Simulation summary

Zr3N2O3 (space group Cmc21) | HSE06@PBE | computed lowest direct bandgap 4.358 eV
Mo₂ZrHfO₈ (space group C222, No. 21) | BLYP | DOS near EF (about ±0.4 eV) 0.360 states/eV per atom | near-EF spin polarization 71.71 % | largest local magnetic moment (spin contribution) 0.964 μB